Simulation summary

The initial uptake of bis(2,4-dimethylpentadienyl)ruthenium after the inhibitor bis(dimethylamino)dimethylsilane (100 Pa; a full layer wherever it stays) on bare Ru(0001) vs. amorphous Si3N4, NH2 and NH densities 4.3 and 4.3 nm⁻² (P_prec = 10 Pa) was studied in transition-state theory on optB88-vdW//r2SCAN+rVV10 (no better than guessing on published processes) (remark: r2SCAN+rVV10 missed its lab check on sticking probabilities; first steps on ideal surfaces, not a film's selectivity; one patch of a glass that a learned potential made; the slab has a lower form; this approach missed its lab check on selectivity; uptake on Ru(0001) may be too high), where its orders of magnitude by which uptake on Ru(0001) is faster than on Si3N4 at 150 °C equals -8.5, its orders of magnitude by which uptake on Ru(0001) is faster than on Si3N4 at 250 °C equals -8.5 and its orders of magnitude by which uptake on Ru(0001) is faster than on Si3N4 at 350 °C equals -8.2.